Calculated properties

According to RPBE//rev-vdW-DF2, the reaction Rh(CH2CHCH2)* → Rh(CH2CCH2)* + H* on Si-terminated MnP-type RhSi(011) (axes b < a < c) (remark: this method puts whole depositions too far uphill) has a reaction energy at infinite separation of the adsorbed species of 0.92 eV.

At the DFT (r2SCAN) level, an O atom (bonded to 1 In, 1 Ga and 2 Zn at 1.85 to 2.44 Å) in amorphous InGaZnO4 (defect-free, quenched sample 3) (remark: such values missed their lab check; a learned potential made the glass) shows a C_Q (e²qQ/h) of ¹⁷O of 3.48 MHz and a quadrupole asymmetry parameter η of 0.40.

At the HSE06 ΔSCF on r2SCAN+rVV10 geometries level, a C atom (in C2H4O2; bonded to 2 O and C, and to C of the surface) of reacted acetic acid (turned into C3H7O2 (with CH3 from the slab, on Si)) on amorphous SiO₂ with 4.1 Si-CH₃ groups/nm² (coverage 0.69 per nm²) (remark: not checked against measurements; one small patch, and a learned potential made the glass; other products may be lower) shows a ΔE_B(C 1s) relative to C coordinated by 2 O and one C in AcOH gas of -2.55 eV.

According to a collision-limit estimate on CCSD(T)//PBE0-D3(BJ), the gas-phase reaction ZnCl(OtBu) → ZnCl + OtBu (remark: not checked against measurements) has a log₁₀ of the upper-bound high-pressure-limit rate coefficient in s⁻¹ at 200 °C of -23.4, a log₁₀ of the upper-bound high-pressure-limit rate coefficient in s⁻¹ at 300 °C of -16.1 and a log₁₀ of the upper-bound high-pressure-limit rate coefficient in s⁻¹ at 400 °C of -10.9.

According to r2SCAN with HSE06 band edges, an indium dopant on a silicon site (InSi) in alpha-Si₃N₄ (on the 6c site with 4 N neighbours at a mean 1.74 Å, with the pure elements as reservoirs) (remark: not converged with the cell's size; not checked against measurements) has a formation energy with the Fermi level at midgap of 4.01 eV and a favored charge state for the Fermi level at the gap center of -1 e.

At the hybrid DFT (HSE06) level, an O vacancy near the interface, SiO₂ on Si₃N₄ (2.7 Å into the amorphous SiO2 from interface 1, at a site bonded to 2 Si) (remark: one site in one model; one charge is only metastable; this method missed its lab check) shows a vertical charge transition level above the VBM of amorphous Si₃N₄ (charge -2 → -1) of 3.11 eV, an E_relax after vertical transition (-2 → -1) of 1.40 eV and a ΔQ = (Σ m_i ΔR_i²)^½ between charge states -1 and -2 of 8.4 amu^½ Å.

According to DFT (r2SCAN), La-doped wurtzite Ga₀.₇₅Sc₀.₂₅N with La on 12.5% of cation sites (stress-free, one quasi-random Ga30Sc12La6N48 cell, single domain) (remark: the same calculation in r2SCAN+rVV10 missed its lab check) has a piezoelectric charge constant d33 of 15.1 pm/V, a piezoelectric charge constant d31 of -6.3 pm/V, a piezoelectric charge constant d15 of -5.4 pm/V and an effective piezoelectric coefficient d33,f of a clamped film along c of 8.55 pm/V.

According to RPBE//rev-vdW-DF2, the formation of Al(N(CH₃)₂)2Br* and TiBr₃* from Al(N(CH₃)₂)2* and TiBr₄* on the Al termination of Al₃Ti(110) (remark: the program warned about an electronic state) has a reaction barrier referenced to the separately adsorbed reactants of 0.65 eV.

At the r2SCAN ΔSCF on HSE06 geometries level, a Zr atom (bonded to 6 O at 2.03 to 2.23 Å; 2.5 Å from the defect's centre; 1.0 Å into the orthorhombic Hf0.5Zr0.5O2 from the interface) at an O vacancy (charge 0; 0.3 Å into the orthorhombic Hf0.5Zr0.5O2 from the interface) in a stack of orthorhombic Hf0.5Zr0.5O2(100) on amorphous SiO2 (remark: atoms' shifts narrowly missed their lab check; one small model of the interface; the alloy is an ordered stand-in) shows a core-level Zr 3d binding-energy shift (relative to the mean line inside the orthorhombic Hf0.5Zr0.5O2 without the defect) of -0.14 eV.

At the hybrid DFT (HSE06) level, tetragonal (P42/nmc) Hf₀.₅Zr₀.₅O₂ co-doped with 12.5 at.% Gd and 12.5 at.% Nb (cation basis) (stress-free, one quasi-random Hf12Zr12Gd4Nb4O64 cell) (remark: not checked against measurements; the tetragonal cell is distorted, and is tetragonal only on average; 4f levels left out) shows a calculated energy gap (counting any defect levels) of 4.95 eV.

According to r2SCAN ΔSCF on r2SCAN+rVV10 geometries, a Hf atom (in C13H17HfO; bonded to O and 6 C, and to 3 O of the surface) of the adsorbed product of the step O-H* + Hf(MeCp)2Me(OMe) → O-Hf(MeCp)2(OMe)* + CH4 on hydroxylated α-Al2O3(0001), with 15.3 bridging OH per nm² (coverage 0.73 per nm²) (remark: not checked against measurements; the product may have lower forms; less sure for a transition metal in a compound) has a core-level Hf 4f7/2 binding-energy shift (relative to Hf bonded to O and 11 C in gaseous Hf(MeCp)2Me(OMe)) of -0.77 eV, an initial-state part of the Hf 4f7/2 shift (relative to Hf bonded to O and 11 C in gaseous Hf(MeCp)2Me(OMe)) of 0.01 eV and a final-state (screening) part of the Hf 4f7/2 shift (relative to Hf bonded to O and 11 C in gaseous Hf(MeCp)2Me(OMe)) of -0.78 eV.

According to rev-vdW-DF2, C₂H₅* → CH₃* + CH₂* on Mo(110) (remark: not checked against measurements) has a reaction energy at infinite separation of the adsorbed species of -0.38 eV.

At the ωB97M-V//ωB97X-D3(BJ) level, the splitting of a free, rearranged SnH(SiH₃)⁺ ion into neutral Sn(SiH₃) and a singly charged hydrogen cation (remark: not checked against measurements) shows a dissociation energy D_0 of 8.67 eV.

According to r2SCAN + harmonic transition-state theory, a N3≡Si• dangling bond near the Si₃N₄/Al₀.₂₅Ga₀.₇₅N polar-face interfaces (5.1 Å into the amorphous Si3N4 from interface 2, the N face, (000-1), of Al0.25Ga0.75N against Si3N4, total charge +1, reaction: Si-H + H on an anion → bare Si + H2) (remark: one path at one site in one model; the H2 is bound to the site; only H's modes are counted; no tunnelling; not checked against measurements) has a factor by which the reverse reaction is faster with hydrogen than with deuterium at 125 °C of 1.5 and a factor by which the reverse reaction is faster with hydrogen than with deuterium at 400 °C of 1.7.

According to r2SCAN ΔSCF on r2SCAN+rVV10 geometries, an I atom (bonded to Hf, and to 3 Cu of the surface; one of 2 alike) of intact adsorbed HfI4 on bare Cu(111) (coverage 1.14 per nm²) (remark: its lab check passed, but had no case like this) has an I 3d5/2 core-electron binding energy (CEBE) from E_F on a scale anchored to one measured line of 619.85 eV.

At the hybrid DFT (HSE06) level, an aluminum-on-nitrogen antisite (AlN) in AlN (in its lowest form at each charge) (remark: not checked against measurements) shows a transition level ε(+1/0) measured from the VBM of 3.55 eV, a shift per unit pressure of the (+1/0) defect level measured from the valence band edge, E_T − E_V of 13 meV/GPa and a ∂(E_CBM − ε(+1/0))/∂P of 31 meV/GPa.

According to ωB97M-V//PBE0-D3(BJ), the gas-phase reaction V(NtBu)(NH2)3 → V(NtBu)(NH2)2 + NH2 (remark: not checked against measurements; unsure, as CCSD(T) disagrees) has a BDE_298 of 294.8 kJ mol⁻¹, a Gibbs free energy change of the reaction at 298 K and 1 bar of 242 kJ mol⁻¹, a Gibbs free energy change of the reaction at 500 K and 1 bar of 206 kJ mol⁻¹ and a Gibbs free energy change of the reaction at 700 K and 1 bar of 171 kJ mol⁻¹.

At the DLPNO-CCSD(T)/CBS//B3LYP-D4 plus ωB97M-V/SMD solvation level, the transformation of Ti(OH)₃(OTi(OH)₃) into Ti(OH)₃(OP(O)(OH)₂) by aqueous H₃PO₄ with release of Ti(OH)₄ (undissociated molecules at 1 mol/L in pure water, no explicit solvent) (remark: checked against only a few measurements) shows a ΔG at 25 °C of 10.0 kJ mol⁻¹.

According to PBE0-D3(BJ)//ωB97X-D3(BJ), the gas-phase dissociative electron attachment e⁻ + BHEt2 → BEt2⁻ + H (remark: not checked against measurements) has a thermodynamic threshold (T = 0 K) of 4.11 eV.

According to HSE06 on r2SCAN geometries, an H atom (neighbours Zn at 1.72 Å (which has 3 O), Zn at 1.76 Å (3 O); nearest O at 2.48 and 2.79 Å) at an O vacancy holding two H (charge +1; as two H on metals; the missing O was bonded to 4 Zn; nearest metals Zn at 1.8 Å, Zn at 2.1 Å, Zn at 2.5 Å, Zn at 2.8 Å and Ga at 3.4 Å) in amorphous In-Ga-Zn-O (In:Ga:Zn = 1:3:6) (remark: a learned potential made the glass; the structure isn't a minimum in HSE06; this form is never the stable one in HSE06) has an isotropic hyperfine coupling a_iso(¹H) of 385 MHz, a ¹H HFCC (smallest-magnitude principal component) of 383 MHz, a principal value of A(¹H) with the second-largest magnitude of 384 MHz and a strongest principal hyperfine coupling to the hydrogen-1 nucleus of 386 MHz.

According to scalar-relativistic PBE0, the isolated neutral Au–Au diatomic system (lowest electronic state found, classical scattering by the repulsive part of the potential, by centre-of-mass energy) (remark: not checked against measurements) has a σ_m at 100 eV of 5.95 Å², a σ_m at 300 eV of 3.97 Å², a σ_m at 1000 eV of 2.34 Å² and a σ_m at 3000 eV of 1.36 Å².

According to hybrid DFT (HSE06), vacancy-compensated Fe-doped Pca2₁ Hf₀.₅Zr₀.₅O₂, Fe on 18.8% of cation sites and vacancies on 4.69% of O sites (stress-free, one quasi-random Hf13Zr13Fe6O61 cell) (remark: not checked against measurements; an electronic state is unsure) has a one third of the trace of the optical dielectric tensor of 4.65.

According to PBEsol at r2SCAN's lattice, the fluorine–fluorine complex (Fᵢ–Fᵢ) in 4H-SiC (4H polytype, charge 0, C1 symmetry) has a fluorine–carbon bond distance in the defect center of 1.564 Å and a ⟨d(F–Si)⟩ over 2 Si neighbours of the defect F closest to Si of 1.857 Å.

According to RPBE//rev-vdW-DF2, the surface reaction CNH_ads → CN_ads + H_ads on single-crystal Co(0001) has an E_TS − E_IS, with the adsorbed reactant as initial state of 0.89 eV.